DFT results

tantalum tungsten carbide Ta₂W₃C₅ (Cm), vanadium dopant on a W site (site 2 of 2), site fraction 1/9 / WC (remark: doubtful: it includes the strain energy of another functional's geometry) / substitution energy E_sub 0.33 eV